Calculated properties

With r2SCAN+SOC, we obtain for hole-type charge carriers in sillimanite (Al₂SiO₅) a Seebeck coefficient at 900 K and a carrier concentration of 1e+18 cm⁻³ of 846 μV/K, a Seebeck coefficient at 900 K and a carrier concentration of 1e+19 cm⁻³ of 648 μV/K, a Seebeck coefficient at 900 K and a carrier concentration of 1e+20 cm⁻³ of 449 μV/K and a Seebeck coefficient at 900 K and a carrier concentration of 1e+21 cm⁻³ of 252 μV/K.
With r2SCAN+SOC, we obtain for conduction electrons in orthorhombic MgHgSe₂ (space group Pmn2₁) a Seebeck coefficient at 900 K and a carrier concentration of 1e+18 cm⁻³ of -379 μV/K, a Seebeck coefficient at 900 K and a carrier concentration of 1e+19 cm⁻³ of -200 μV/K and a Seebeck coefficient at 900 K and a carrier concentration of 1e+20 cm⁻³ of -73 μV/K.
Calculations on hole-type charge carriers in tetragonal TlSb₄F₁₃ (space group I4̄) with r2SCAN+SOC (remark: The holes are so heavy that they may hop rather than move in bands, which the calculation assumes) yield a Seebeck coefficient at 900 K and a carrier concentration of 1e+18 cm⁻³ of 791 μV/K, a Seebeck coefficient at 900 K and a carrier concentration of 1e+19 cm⁻³ of 593 μV/K, a Seebeck coefficient at 900 K and a carrier concentration of 1e+20 cm⁻³ of 394 μV/K and a Seebeck coefficient at 900 K and a carrier concentration of 1e+21 cm⁻³ of 194 μV/K.
Calculations on conduction electrons in tetragonal SmVO₄ (space group I4₁/a) with r2SCAN+SOC yield a Seebeck coefficient at 900 K and a carrier concentration of 1e+18 cm⁻³ of -857 μV/K, a Seebeck coefficient at 900 K and a carrier concentration of 1e+19 cm⁻³ of -659 μV/K, a Seebeck coefficient at 900 K and a carrier concentration of 1e+20 cm⁻³ of -460 μV/K and a Seebeck coefficient at 900 K and a carrier concentration of 1e+21 cm⁻³ of -262 μV/K.
Calculations on conduction electrons in monoclinic Ca₃HfZr₂N₆ (space group C2/m) with r2SCAN+SOC (remark: The undoped crystal's own electrons and holes change the coefficient by 10 μV/K or more up to 10¹⁸ per cm³ at 900 K, and the second set's often at heavier doping and lower temperature too. Those values hang on the gap, and on giving electrons and holes the same relaxation time. r2SCAN usually makes a gap too narrow. HSE06 gives these bands a gap of 1.38 eV) yield a Seebeck coefficient at 900 K and a carrier concentration of 1e+18 cm⁻³ of -475 μV/K, a Seebeck coefficient at 900 K and a carrier concentration of 1e+19 cm⁻³ of -418 μV/K, a Seebeck coefficient at 900 K and a carrier concentration of 1e+20 cm⁻³ of -229 μV/K and a Seebeck coefficient at 900 K and a carrier concentration of 1e+21 cm⁻³ of -78 μV/K.
Calculations on hole-type charge carriers in orthorhombic CsSnPS₄ (space group Pnma) with r2SCAN+SOC yield a Seebeck coefficient at 900 K and a carrier concentration of 1e+18 cm⁻³ of 701 μV/K, a Seebeck coefficient at 900 K and a carrier concentration of 1e+19 cm⁻³ of 503 μV/K, a Seebeck coefficient at 900 K and a carrier concentration of 1e+20 cm⁻³ of 304 μV/K and a Seebeck coefficient at 900 K and a carrier concentration of 1e+21 cm⁻³ of 107 μV/K.
With HSE06+SOC, we obtain for hole-type charge carriers in orthorhombic Rb₂Au₃Tl (space group Pmma) a Seebeck coefficient at 900 K and a carrier concentration of 1e+18 cm⁻³ of -14 μV/K, a Seebeck coefficient at 900 K and a carrier concentration of 1e+19 cm⁻³ of -14 μV/K, a Seebeck coefficient at 900 K and a carrier concentration of 1e+20 cm⁻³ of -10 μV/K and a Seebeck coefficient at 900 K and a carrier concentration of 1e+21 cm⁻³ of 11 μV/K.
Calculations on hole-type charge carriers in hexagonal TmAuGe (space group P6₃mc) with r2SCAN+SOC (remark: The undoped crystal's own electrons and holes change the coefficient by 10 μV/K or more up to 10²⁰ per cm³ at 300 K, up to 10²⁰ at 600 K and up to 10²⁰ at 900 K, and the second set's often at heavier doping and lower temperature too. Those values, of which some even have their sign reversed, hang on the overlap, and on giving electrons and holes the same relaxation time. r2SCAN can close a real gap) yield a Seebeck coefficient at 900 K and a carrier concentration of 1e+18 cm⁻³ of -30 μV/K, a Seebeck coefficient at 900 K and a carrier concentration of 1e+19 cm⁻³ of -29 μV/K, a Seebeck coefficient at 900 K and a carrier concentration of 1e+20 cm⁻³ of -15 μV/K and a Seebeck coefficient at 900 K and a carrier concentration of 1e+21 cm⁻³ of 50 μV/K.